Computed values

Task: estimate the PW6B95-D3(BJ)//ωB97X-D3(BJ) result for the vapor-phase ligand metathesis of WBr₅ with TiCl₄ giving WBr₄Cl and TiBrCl₃ (remark: not checked against measurements; strong spin-orbit coupling is left out).
Answer: transition-state enthalpy at 298 K relative to the separated reactants, doublet path, step 2 of 2 -28.2 kJ mol⁻¹

Task: estimate the r2SCAN+rVV10 result for a single Pt atom adsorbed on W(110) at a biaxial strain of −1.5% (remark: this method missed its lab check on metal adatoms).
Answer: atomic adsorption energy with respect to the isolated atom (negative means binding) -6.921 eV

Task: estimate the ωB97M-V/SMD//B3LYP-D4 result for the aqueous cleavage of the Si-O bond of Si(OH)3-OSO2OH (a cluster model of SiO2 in sulfuric acid) by H3PO4 with H3O⁺ (3 extra explicit H2O, [preassociated etchant] = 1 M, associative mechanism) (remark: this method missed its lab check).
Answer: ΔE‡_elec(gas) contribution to ΔG‡ (25 °C) 13.9 kJ mol⁻¹, implicit solvation term in ΔG‡ (25 °C) 26.0 kJ mol⁻¹, zero-point correction to the Gibbs free energy barrier at 25 °C -1.5 kJ mol⁻¹, thermal enthalpy contribution to the Gibbs free energy of activation at 25 °C -2.5 kJ mol⁻¹ and entropic contribution (−TΔS‡) to the Gibbs free energy of activation at 25 °C 5.4 kJ mol⁻¹

Task: estimate the HSE06 on r2SCAN geometries result for an O atom (bonded to 3 In; 3.32 Å from the defect) at an O vacancy with one H 2.3 Å away (charge -1; as H on metal; the missing O was bonded to 3 In and 1 Ga; the metals nearest to the vacant site are In at 1.9 Å, In at 1.9 Å, Ga at 2.1 Å, In at 2.6 Å and Ga at 3.6 Å) in InGaZnO₄ in the amorphous state (remark: such values missed their lab check; a learned potential made the glass; it may ionize in a larger cell; metals trap two of the electrons, and in HSE06 such forms are almost never as stable as charge +1).
Answer: C_Q(¹⁷O) 4.94 MHz

Q: What does RPBE//r2SCAN+rVV10 give for the reaction AlMe2(OiPr) → AlMe(OiPr)* + Me* (dissociative adsorption) on bare (101) surface of anatase TiO₂ (cell area 1.16 nm²) (remark: not checked against measurements)?
A: The adsorption energy E_ads of the reactant (negative = exothermic) is -0.75 eV, the reaction energy relative to the separated reactants is -0.76 eV and the energy of reaction from the separated reactants to the product, minimized over the sites tried is -0.72 eV.

Task: estimate the RPBE result for Ga diffusion along the Σ5(310)[001] STGB in fcc Rh (remark: the same calculation in r2SCAN missed its lab check).
Answer: segregation energy relative to the most stable site in bulk Rh (negative = favourable) -0.28 eV

Task: estimate the r²SCAN result for Ru on the Cd site in CdTe (N↑ − N↓ equivalent to 3 μB at q = +1 and 4 μB at q = 0, higher-lying local minimum at q = +1) (remark: a lower electronic state was found; from an extrapolated curve; such values missed their lab check).
Answer: reorganization energy in charge state +1, from the optimized geometry of charge state 0 0.17 eV and SHR in charge state +1, from the geometry of charge state 0 23

Task: estimate the PBEsol at r2SCAN's lattice result for the H–Sr complex (Hᵢ–Sr_La) in rhombohedral LaAlO₃ (charge 0, C1 symmetry, local vibrational mode: the 3rd highest of 3, a bend or wag of H across its bond to O).
Answer: harmonic frequency ω 1056 cm-1

Task: estimate the LAK on r2SCAN geometries result for an O atom (bonded to 1 In and 3 Zn; 2.93 Å from the defect) at an O vacancy holding two H (charge +2; as one H on metal and a hydroxyl; the missing O was bonded to 4 Zn; nearest metals Zn at 1.9 Å, Zn at 1.9 Å, Zn at 2.1 Å, Zn at 3.2 Å and Zn at 3.4 Å) in amorphous indium-zinc oxide (1:3 In:Zn) (remark: such values missed their lab check; a learned potential made the glass; the sign means little, as η is near 1).
Answer: C_Q(¹⁷O) 2.09 MHz

Q: What does r2SCAN+rVV10 give for scandium and molybdenum co-doped HfO₂, antipolar orthorhombic phase (Pbca), at 6.25% and 3.12% of cation sites, respectively (unstressed, disorder represented by a single Hf₂₉Sc₂MoO₆₄ quasirandom cell) (remark: not checked against measurements)?
A: The smallest pseudocubic lattice constant is 4.982 Å, the intermediate pseudocubic lattice parameter is 5.042 Å and the longest pseudocubic lattice constant is 5.212 Å.

Task: estimate the HISS + transition-state theory with a kT/h prefactor result for Si_2O≡Si dangling bond near the Si(001)/HfO₂ interface (0.4 Å into the Si from interface 1, the upper (001) face of Si against HfO2, total charge 0, reaction: Si-H → H in one of that atom's back bonds) (remark: one path at one site in one model; the same calculation in HSE06 missed its lab check).
Answer: log10 kf (kf in s⁻¹, ZPE-corrected) at 125 °C -13.5 and log10 kf (kf in s⁻¹, ZPE-corrected) at 400 °C -2.5

Task: estimate the LAK ΔSCF on r2SCAN geometries result for an O atom (of a hydroxyl; neighbours Zn at 2.06 Å (which has 4 O), Zn at 2.18 Å (4 O), In at 2.35 Å (6 O); H at 0.969 Å; 0.97 Å from the defect) at an O vacancy holding two H (charge +2; as one H on metal and a hydroxyl; the missing O was bonded to 3 In and 1 Zn; nearest metals In at 2.1 Å, In at 2.3 Å, Zn at 2.3 Å, In at 2.6 Å and Ga at 3.3 Å) in amorphous In-Ga-Zn oxide (In:Ga:Zn = 4:1:1) (remark: a learned potential made the glass; without the cell's charged background, about 0.2 eV higher per unit of positive charge).
Answer: O 1s BE shift vs. mean O BE of the defect-free film 2.11 eV

Q: What does rev-vdW-DF2 on r2SCAN+rVV10 geometries give for one H atom on free-standing graphene with a 55-77 Stone-Wales defect (remark: barely checked against measurements)?
A: The energy released on binding the free atom at its most stable site is 1.97 eV, the energy relative to ½ H₂, at its deepest site is 0.45 eV and the deepest-site energy referenced to an adatom on the defect-free sheet is -1.03 eV.

Task: estimate the PBEsol on HSE06 geometries result for an oxygen divacancy (Vac_O–Vac_O) in A-La₂O₃ (charge +1, spin 1/2, on the O site with 6 La at a mean 2.73 Å and the O site with 4 La at a mean 2.39 Å, about Cs symmetry, nucleus: La with 6 O at 2.33 to 2.74 Å, 6.94 Å from the atom with the most spin) (remark: hardly checked against measurements for such a metal; the orbital term is left out, and may be large; the isotropic part lacks core polarization).
Answer: ¹³⁹La isotropic hyperfine coupling constant 40.4 MHz and ¹³⁹La dipolar hyperfine term A_dip (A∥ = A_iso + 2A_dip) 11.3 MHz

Q: What does r2SCAN + transition-state theory with r2SCAN vibrations give for MoSi₂ [#139] (stoichiometric composition) (remark: this method missed its lab check on diffusion in compounds; may not be converged with the cell's size; a lower path may exist)?
A: The Ea(Si, ⊥ c, 300 °C) for net transport, non-tracer is 2.96 eV, the common logarithm of the basal-plane net-transport diffusivity (not the tracer value) of silicon in cm²/s at 100 °C is -40.9, the common logarithm of the basal-plane net-transport diffusivity (not the tracer value) of silicon in cm²/s at 300 °C is -27.0, the common logarithm of the basal-plane net-transport diffusivity (not the tracer value) of silicon in cm²/s at 400 °C is -23.1, the frequency factor D0 for net silicon transport perpendicular to the c axis (not tracer diffusion) is 0.1 cm²/s and the basal-plane activation volume ΔV* of the net-transport diffusion coefficient of Si (not the tracer coefficient) is 0.90 atomic volumes.

Q: What does r2SCAN on HSE06 geometries give for a Ru interstitial in alpha-Al₂O₃ [#167] (charge -1, spin 1/2, about C1 symmetry, nucleus: O with 3 Al at 1.83 to 1.93 Å and 1 Ru at 2.25 Å, 2.25 Å from the atom with the most spin) (remark: this charge is never the stable one; in a test radical the isotropic part was over 25% off the all-electron value)?
A: The a_iso(¹⁷O) is -63.8 MHz and the electron–nuclear dipolar coupling constant T for ¹⁷O (A∥ = A_iso + 2T) is -14.3 MHz.